Formula  System  Theory  Remark  Binding-energy shift of the Ti 2p photoemission peak from its position in the defect-free material [eV]
anatase (titania)  vacant titanium site paired with fluorine replacing oxygen, charge -3, atom: Ti with 5 O at 1.81 to 2.15 Å and 1 F at 1.97 Å, 2.0 Å from the defect  HSE06 ΔSCF on r2SCAN geometries  such values missed their lab check, which had only other elements  -0.35